compound, space group, system, observed, method, remark, ΔE_f [eV atom⁻¹]
Cu2GdGe2, I4/mmm, -, -, HSE06, doubtful: it includes the strain energy of another functional's geometry, -0.55
MnCu4S5, I-4, -, -, PBEsol, -, -0.35
bismuth selenide, P21/m, -, "Bi2Se3 (tetradymite type, R-3m): formation enthalpy = -140 kJ/mol (273 K)", optB86b-vdW, doubtful: it includes the strain energy of another functional's geometry, -0.36
CuNi5Ag6Al4, Fmm2, -, -, r2SCAN, -, -0.05
hexagonal lutetium trihydride, -, -, -, PET-MAD-S 1.6 (machine-learned potential), -, -0.64
Nb4GaC3, P63/mmc, -, -, PBEsol, -, -0.67
As2Cu2Y, P-3m1, -, -, N12, doubtful: it includes the strain energy of another functional's geometry, -0.56
Co8Sn, I4/mmm, -, -, r2SCAN+rVV10, doubtful: it includes the strain energy of another functional's geometry, 0.06
SSe3SnV, Pm, -, -, rVV10, -, -0.47
actinium oxybromide, P4/nmm, -, -, r2SCAN, -, -3.37
In3Te2, R-3m, -, -, HSE06, doubtful: it includes the strain energy of another functional's geometry, -0.30
CrF6Rb, R-3, -, -, HSE06, doubtful: it includes the strain energy of another functional's geometry, -2.44
SnO, Pca21, -, SnO (P4/nmm): formation enthalpy = -280.7 kJ/mol (298 K), r2SCAN+rVV10, -, -1.43
ordered Hf0.6Ti0.4S0.8Se1.2, Cm, "nanosheet, 1 layer thick", -, rVV10, -, -1.25
ordered In0.5Ga0.5As0.5Sb0.5, P3m1, -, -, PBEsol, -, -0.15
CuTi5, Cmmm, -, -, PBEsol, -, 0.02